Calculated properties

r2SCAN run on orthorhombic BaCuScSe₃ in Cmcm, (100) surface plane, BaCuScSe₃ termination above BaCuScSe₃ finished: direction-averaged surface stress (tensile positive) = 0.7 N/m
r2SCAN run on monoclinic Sr₂Ru₂Ge₂N in C2/m, (20-1) surface plane, Ge termination above Ru finished: direction-averaged surface stress (tensile positive) = 0.6 N/m
r2SCAN+rVV10 run on monoclinic Ag₂HgGeTe₂S₂ in C2, (100) surface plane, Ag termination above Te finished: direction-averaged surface stress (tensile positive) = 0.1 N/m
r2SCAN+rVV10 run on La2GeS in I41/amd, (100) surface, ending in La2GeS over La2GeS finished: direction-averaged surface stress (tensile positive) = 1.0 N/m
r2SCAN+rVV10 run on monoclinic Ba₃SnP₃ in P2₁/c, (010) surface plane, Ba termination above P finished: direction-averaged surface stress (tensile positive) = 0.4 N/m
r2SCAN run on gamma-Ni₃₁Si₁₂, (10-10) surface plane, Ni termination above Ni₂Si finished: direction-averaged surface stress (tensile positive) = 2.8 N/m
r2SCAN+U run on hexagonal K₂MnF₆ (potassium hexafluoromanganate) in P6₃mc, (10-10) surface plane, a half layer of K termination above F finished: direction-averaged surface stress (tensile positive) = -0.3 N/m
r2SCAN run on orthorhombic La₅Ni₆In₁₁ in Cmmm, (010) surface plane, 3 In termination above In finished: direction-averaged surface stress (tensile positive) = 1.5 N/m
r2SCAN run on tetragonal NdBi₂O₄Cl in P4/mmm, (102) surface plane, O termination above O and Bi (remark: 4f levels left out) finished: direction-averaged surface stress (tensile positive) = 0.9 N/m
r2SCAN run on orthorhombic Ti₆SiN₄ in Cmcm, (130) surface plane, a half layer of Si termination above Ti finished: direction-averaged surface stress (tensile positive) = 3.2 N/m
r2SCAN+rVV10 run on monoclinic potassium hexachlorostannate(IV), (10-2) surface plane, Cl termination above KCl finished: direction-averaged surface stress (tensile positive) = 0.0 N/m
r2SCAN run on Sc7Te in Cmcm, (010) surface, ending in 2 Sc over Sc finished: direction-averaged surface stress (tensile positive) = 0.6 N/m